CdF2 (cadmium fluoride), (111) slab, approximately 10 Å thick, with Br on the outermost F sites by r2SCAN meta-GGA → CBM depth below vacuum 4.85 eV
MoS3SeW (space group P3m1) by PBE+D3(BJ) → a 3.181 Å, c lattice constant 12.27 Å
CdTe2Zn (space group P3m1), (11-20) surface, film 6.8 angstroms in thickness by DFT (PBE) → calculated bandgap energy 1.91 eV
AsGaInP (space group I212121) by HSE06 hybrid DFT → calculated bandgap energy 1.29 eV
IrNa4O4 (space group I4/m), (001) surface, film 9.5 angstroms in thickness by r2SCAN meta-GGA (remark: doubtful) → ionization potential (IP) 3.95 eV
Ca3P2O8 (space group R-3m) by mBJ → calculated largest energy gap near the Fermi level 7.027 eV, calculated ε(lowest unoccupied) − ε(highest occupied) 7.027 eV
As2Ga2InP (space group Cm) by r2SCAN meta-GGA → V/N 23.7 Å^3/atom
GePt2Si (space group Pmn21) by WC → electronic density of states near the Fermi level (within about 0.4 eV) 0.262 states/eV per atom
titanium dioxide-II (space group Pbcn), (100) surface, film 6.8 angstroms in thickness by DFT (PBEsol) → surface energy σ 1.28 J/m2 [lab value: TiO2 (rutile, P42/mnm): mean surface energy = 2.2 J/m² (anhydrous surface)]
Pt2Ni2GeSi3 (space group P4mm), under -2% of biaxial strain in the (001) plane by DFT (PBE) → electronic density of states near the Fermi level (within about 0.4 eV) 0.296 states/eV per atom
Cd3CoSSe3 (space group Amm2) by optB88-vdW (remark: doubtful: it includes the strain energy of another functional's geometry) → energy relative to the composition-weighted average of Cd3CoS4 and Cd3CoSe4 in their Amm2 forms 12.17 meV atom⁻¹
thortveitite-type indium disilicate, point defect N_O (site 2 of 3), doped with 14.3% nitrogen by HSE06 hybrid DFT → calculated ε(lowest unoccupied) − ε(highest occupied) 2.491 eV, total magnetization of the cell 1 μ_B, maximum spin magnetic moment on a single atom 0.555 μ_B